Computed values

Q: What does r²SCAN give for hexagonal Co2Ge in P6_3/mmc?
A: The largest atomic moment is 1.57 μB, the magnetisation is 0.00 T, the size of the spin polarisation at Fermi level is 0.00 % and the lead of parallel spins over the best other order is -40 meV per magnetic atom.

Task: estimate the HSE06 with spin-orbit coupling where it matters, at 300 K result for SrZn2O3 (strontium zinc oxide) in Immm (carriers: electrons).
Answer: density-of-states mass of the electrons in HSE06 0.31 mₑ

Q: What does a photodiode's simulation (drift-diffusion, with HSE06's gap and AMSET on r2SCAN's bands) give for orthorhombic Bi2Se3 in Pnma?
A: The photodiode bandwidth is 5.82 GHz, the bandwidth-efficiency product is 5.82 GHz, the saturation current density is 2661.7 A/cm² and the quantum efficiency at 430 nm is 100 %.

Q: What does r²SCAN give for Y4Ir7Si6 (yttrium iridium silicide) in Im-3m?
A: The bulk modulus is 175 GPa.

Task: estimate the HSE result for Ag2HgGeSeS3 in Cm.
Answer: calculated band gap 1.04 eV

Task: estimate the Boltzmann equation in r2SCAN result for BaMn2As2 (barium manganese arsenide) in P-3m1.
Answer: share of the lattice thermal conductivity that is tunnelling between modes at 300 K by the Boltzmann equation in r2SCAN 0.86 % and mean width of the phonons, as a share of their frequency, at 300 K by the Boltzmann equation in r2SCAN 1.07 %

Task: estimate the r²SCAN result for antiperovskite Ca3GeN.
Answer: density 3.12 g/cm³, energy above competing phases -2 meV/atom, cohesive energy 3.86 eV/atom and states at Fermi level 0.58 per eV per atom

Task: estimate the r²SCAN result for the (100) surface of Sc3TlC in Pm-3m.
Answer: surface energy 1.59 J/m2